r2SCAN meta-GGA predicts that Fe2Pt3Al(010) surface [Cmmm] (t_film = 11.7 Å) (remark: doubtful: it includes the strain energy of another functional's geometry) has a specific surface energy of 1.96 J/m^2.

GAM gives MAX-phase V2GaC(11-20) surface (t_film = 5.8 Å) a work function φ of 3.80 eV.

DFT (PBEsol) gives PbSn2SSe2 [Fmmm] an average volume per atom of 26.2 Å³/atom.

BLYP gives ε-FeSi-type NiSi(001) surface (t_film = 8.9 Å) (remark: doubtful: it includes the strain energy of another functional's geometry) a specific surface energy of 0.05 J/m^2.

HSE06 hybrid DFT predicts that Ce2O2S [P-3m1] has a magnetic moment per atom of 0.40 Bohr magnetons per atom.

r2SCAN meta-GGA gives MgCd2Zn3S6 [P31m] a heat of formation of -1.01 eV per atom.

r2SCAN meta-GGA predicts that the (010) surface of Fe5NiAl6 [Cmmm] (6.0 Å film) (remark: doubtful) has a work function φ of 4.77 eV.

HSE06 hybrid DFT predicts that a S substitutional on Se (site 1 of 4) in Sc2GeSe4 [R3m] (1 of 16 replaced) has a calculated widest DOS gap near the Fermi level EF of 0.442 eV and a calculated highest occupied to lowest unoccupied eigenvalue gap of 0.442 eV.

HSE06 hybrid DFT gives ZrNiSi2(001) surface [Cmcm] (t_film = 13.4 Å) a work function φ of 4.47 eV.

HSE06 hybrid DFT predicts that Ga2AlB2As5(010) surface [Cm] (t_film = 5.6 Å) has a calculated smallest valence-to-conduction band gap at the same k-point of 0.822 eV.

r2SCAN meta-GGA predicts that Bi2SO6 [C2/c] has an average volume per atom of 13.1 Å³/atom.

r2SCAN+rVV10+SOC gives Rh2CuAl8 [C2/m] a DOS within ~0.4 eV of EF of 0.277 states/eV per atom.

r2SCAN meta-GGA predicts that SrInGaO4 [Imma] has an average volume per atom of 13.8 Å³/atom.

HSE06 hybrid DFT gives an Ir substitutional on Si in eulytine (Bi4Si3O12) (1 of 6 replaced) a calculated highest occupied to lowest unoccupied eigenvalue gap of 2.465 eV, a net spin magnetization integrated over the cell of 3 μ_B and a largest single-site spin moment (m_max) of 1.828 μ_B.

PET-OMat-S (machine-learned potential) predicts that Sr2MgBi2 [Cmc2_1] has a compression modulus of 26 GPa.

r2SCAN+SOC gives Pd8AuIn2(001) surface [C2/m] (t_film = 6.0 Å) (remark: doubtful: it includes the strain energy of another functional's geometry) a specific surface energy of 1.49 J/m^2.

DFT (PBEsol) predicts that CsRbBr2F2 [Cmcm] has a heat of formation of -1.89 eV per atom.

DFT-LDA gives a (110) surface slab of IrCoCuAl (thickness ~8 Å, Ni replacing the outermost Al atoms) a calculated band gap of 0.00 eV.

r2SCAN meta-GGA predicts that a Ba substitutional on K in KBrF4 [I4/mcm] (1 of 4 replaced) has a substitution energy E_sub of -2.75 eV.

MACE-MPA-0 (machine-learned potential) predicts that Bi3Sb3Te8 [C2/m] has an average volume per atom of 35.3 Å³/atom.

HISS predicts that the (100) surface of WRu4Al3 [I4/mmm] (10.6 Å film) has a DOS within ~0.2 eV of EF of 0.263 states/eV per atom.

DFT (PBEsol) gives a (110) film of PbSbO2I (about 11 Å thick (on the ordered crystal's own axes)) a VBM depth below vacuum of 5.87 eV.

HSE06 hybrid DFT gives a neutral vacant Pt site in ScPt2Ag [I4/mmm] (calculated in a cell of 32 atoms) a DOS within ~0.4 eV of EF of 0.282 states/eV per atom.

SCAN predicts that a neutral O interstitial in Mg7ZnO8 [Cm] (calculated in a cell of 32 atoms) has a calculated widest DOS gap near the Fermi level EF of 3.272 eV and a calculated highest occupied to lowest unoccupied eigenvalue gap of 3.272 eV.